Compound & Space group & Functional & Result \\
\hline
ordered Ba$_{0.5}$Sr$_{0.25}$Ca$_{0.25}$O & P2/m & r²SCAN shifted to the HSE06 gap & direct absorption onset at α = 1 μm⁻¹ 3.92 eV; calculated absorption onset relative to the band gap 0.17 eV; direct absorption onset at α = 10 μm⁻¹ 4.73 eV; 589 nm absorption coefficient due to k-conserving transitions 0.00 per μm; ideal solar conversion efficiency of a 0.5 micron thick PV cell without phonon-assisted absorption 0.2 % \\
Ca$_{3}$Rb$_{4}$Br$_{10}$ & I4/mmm & r²SCAN+rVV10 & 11 component of the elastic stiffness tensor in Voigt notation 49.2 GPa; 12 component of the elastic stiffness tensor in Voigt notation 6.4 GPa; 13 component of the elastic stiffness tensor in Voigt notation 8.4 GPa; 33 component of the elastic stiffness tensor in Voigt notation 41.8 GPa; 44 component of the elastic stiffness tensor in Voigt notation 5.2 GPa; 66 component of the elastic stiffness tensor in Voigt notation 7.1 GPa \\
ZrMgSr$_{2}$S$_{5}$ & Cmc2$_{1}$ & r²SCAN shifted to the HSE06 gap & long-wavelength index of refraction 2.38; electronic part of the relative permittivity (ε$_{el}$) 5.66; refractive index n (λ = 589 nm) 2.58; long-wavelength birefringence 0.139; birefringence at 589 nm 0.173; direct absorption onset at α = 1 μm⁻¹ 2.43 eV \\
HfLa$_{3}$N$_{4}$ & Cmmm & r2SCAN meta-GGA & average Bader charge of La 1.68 e; average Bader charge of Hf 2.29 e; average Bader charge of N -1.83 e \\
IrYB$_{4}$ & I4/mmm & r2SCAN meta-GGA & 450 nm reflectance 45 %; 550 nm reflectance 44 %; 633 nm reflectance 42 %; 650 nm reflectance 42 % \\
Pb2TeO5 & C2/c & r2SCAN meta-GGA & 11 component of the elastic stiffness tensor in Voigt notation 102 GPa; 12 component of the elastic stiffness tensor in Voigt notation 55.3 GPa; 13 component of the elastic stiffness tensor in Voigt notation 64.7 GPa; 22 component of the elastic stiffness tensor in Voigt notation 118 GPa; 23 component of the elastic stiffness tensor in Voigt notation 47.4 GPa; 33 component of the elastic stiffness tensor in Voigt notation 190 GPa \\
ZnCuMg$_{2}$ & Cmcm & r2SCAN meta-GGA & unscreened Drude plasma energy 6.11 eV; smallest eigenvalue of the unscreened plasma frequency tensor 5.24 eV; lowest plasmon excitation energy 12.22 eV; plasmonic figure of merit −ε′/ε″ at 633 nm 1.2; solar energy absorption of an opaque layer 21 %; fraction of daylight transmitted by a 10-nm-thick film 16 % \\
Y5ScAu6 & Immm & r2SCAN meta-GGA & Y 4d projected DOS at the Fermi level (states/eV per Y atom) 0.64; Sc 3d projected DOS at the Fermi level (states/eV per Sc atom) 0.69; Au 5d projected DOS at the Fermi level (states/eV per Au atom) 0.075 \\